According to LAK on r2SCAN geometries, the 78 O atoms in amorphous Ga-Zn-O with Ga:Zn = 1:5 (undefected host, quenched structure no. 4) (remark: such values missed their lab check; a learned potential made the glass) has a mean absolute C_Q(¹⁷O) (all sites) of 2.85 MHz, an average absolute ¹⁷O NQCC (C_Q) across the 25 sites bonded to 3 metal cations of 4.19 MHz and an average absolute ¹⁷O NQCC (C_Q) across the 53 sites bonded to 4 metal cations of 2.23 MHz.
According to r2SCAN with semicore states, the 108 O atoms in amorphous In-Ga-O with In:Ga = 1:1 (undefected host, quenched structure no. 6) (remark: such values missed their lab check; a learned potential made the glass) has a mean absolute C_Q(¹⁷O) (all sites) of 3.92 MHz, an average absolute ¹⁷O NQCC (C_Q) across the 74 sites bonded to 3 metal cations of 4.61 MHz and an average absolute ¹⁷O NQCC (C_Q) across the 34 sites bonded to 4 metal cations of 2.44 MHz.
According to LAK on r2SCAN geometries, amorphous In-Ga-Zn oxide (In:Ga:Zn = 1:1:2) (defect-free) (remark: such values missed their lab check; a learned potential made the glass) has a ¹⁷O C_Q magnitude averaged over sites and over 8 quenched models of 3.28 MHz, a lower end of the range of mean ¹⁷O C_Q magnitudes across 8 quenched samples of 3.09 MHz, a highest per-sample mean magnitude of the ¹⁷O nuclear quadrupole coupling constant C_Q across 8 quenched samples of 3.42 MHz, a 1σ spread of the average magnitude of the ¹⁷O nuclear quadrupole coupling constant (C_Q) over 8 quenched structures of 0.09 MHz, an average absolute ⁶⁷Zn quadrupole coupling constant C_Q over 8 quenched models of 22.8 MHz and a minimum mean magnitude of the ⁶⁷Zn nuclear quadrupole coupling constant C_Q over 8 quenched samples of 20.5 MHz.
At the LAK on r2SCAN geometries level, the 108 O atoms in amorphous In-Ga-O with In:Ga = 1:5 (undefected host, quenched structure no. 4) (remark: such values missed their lab check; a learned potential made the glass) shows a mean absolute C_Q(¹⁷O) (all sites) of 4.50 MHz, an average absolute ¹⁷O NQCC (C_Q) across the 4 sites bonded to 2 metal cations of 5.58 MHz, an average absolute ¹⁷O NQCC (C_Q) across the 91 sites bonded to 3 metal cations of 4.75 MHz and an average absolute ¹⁷O NQCC (C_Q) across the 13 sites bonded to 4 metal cations of 2.46 MHz.
At the r2SCAN with semicore states level, the 91 O atoms in amorphous phase of In-Ga-Zn-O with 2:1:2 cation stoichiometry (undefected host, quenched structure no. 6) (remark: such values missed their lab check; a learned potential made the glass) shows a mean absolute C_Q(¹⁷O) (all sites) of 3.36 MHz, an average absolute ¹⁷O NQCC (C_Q) across the 39 sites bonded to 3 metal cations of 4.51 MHz and an average absolute ¹⁷O NQCC (C_Q) across the 52 sites bonded to 4 metal cations of 2.49 MHz.
According to r2SCAN with semicore states, the 108 O atoms in amorphous In-Ga-O with In:Ga = 1:2 (undefected host, quenched structure no. 7) (remark: such values missed their lab check; a learned potential made the glass) has a mean absolute C_Q(¹⁷O) (all sites) of 4.54 MHz, an average absolute ¹⁷O NQCC (C_Q) across the 82 sites bonded to 3 metal cations of 5.00 MHz and an average absolute ¹⁷O NQCC (C_Q) across the 24 sites bonded to 4 metal cations of 2.86 MHz.
At the r2SCAN with semicore states level, the 90 O atoms in amorphous phase of In-Ga-Zn-O with 5:1:6 cation stoichiometry (undefected host, quenched structure no. 7) (remark: such values missed their lab check; a learned potential made the glass) shows a mean absolute C_Q(¹⁷O) (all sites) of 3.04 MHz, an average absolute ¹⁷O NQCC (C_Q) across the 20 sites bonded to 3 metal cations of 4.42 MHz and an average absolute ¹⁷O NQCC (C_Q) across the 69 sites bonded to 4 metal cations of 2.65 MHz.
At the LAK on r2SCAN geometries level, the 99 O atoms in amorphous phase of In-Ga-Zn-O with 2:1:1 cation stoichiometry (undefected host, quenched structure no. 8) (remark: such values missed their lab check; a learned potential made the glass) shows a mean absolute C_Q(¹⁷O) (all sites) of 2.99 MHz, an average absolute ¹⁷O NQCC (C_Q) across the 31 sites bonded to 3 metal cations of 4.29 MHz and an average absolute ¹⁷O NQCC (C_Q) across the 66 sites bonded to 4 metal cations of 2.39 MHz.
At the LAK on r2SCAN geometries level, the amorphous phase of In-Ga-Zn-O with 3:1:1 cation stoichiometry (pristine structure) (remark: such values missed their lab check; a learned potential made the glass) shows a ¹⁷O C_Q magnitude averaged over sites and over 8 quenched models of 3.12 MHz, a lower end of the range of mean ¹⁷O C_Q magnitudes across 8 quenched samples of 2.87 MHz, a highest per-sample mean magnitude of the ¹⁷O nuclear quadrupole coupling constant C_Q across 8 quenched samples of 3.31 MHz, a 1σ spread of the average magnitude of the ¹⁷O nuclear quadrupole coupling constant (C_Q) over 8 quenched structures of 0.14 MHz, an average absolute ⁶⁷Zn quadrupole coupling constant C_Q over 8 quenched models of 22.6 MHz and a minimum mean magnitude of the ⁶⁷Zn nuclear quadrupole coupling constant C_Q over 8 quenched samples of 19.8 MHz.